Calculated properties

Formula, Symmetry, System, Theory, Remark, Formation energy with Fermi level in mid gap [eV]
rhombohedral aluminum carbide, -, "Al vacancy defect, 6c position, (x, y, z) = (0, 0, 0.29), growth chemical potentials minimizing the defect's E_form", r2SCAN with HSE06 band edges, -, 3.21
Sn5W8O22, P6_3/m, "N substituting for O, Wyckoff 12i, x = 0.13, y = 0.72, z = 0.0, growth conditions giving the defect its lowest formation energy", r2SCAN with HSE06 band edges, further charges may be stable, 1.36
delafossite CuRhO2, R-3m, "N substituting for O, in the growth environment that most promotes this defect", r2SCAN with HSE06 band edges, further charges may be stable, 1.91
CdSc2Se4, Fd-3m, "Li substituting for Cd, in the growth environment that most promotes this defect", r2SCAN+rVV10 with HSE06 band edges, -, 0.27